InGaZnO4 in the amorphous phase, In atom (bonded to 5 O; 3.13 Å from the defect) at interstitial H (charge -1; as H on metal; nearest metals In at 1.7 Å, Ga at 2.4 Å, In at 2.6 Å, In at 3.1 Å and In at 3.2 Å); HSE06 on r²SCAN geometries (remark: such values missed their lab check, which had only other elements; a learned potential made the glass; usually not the lowest form at this charge); quadrupole coupling constant C_Q of ¹¹⁵In -176 MHz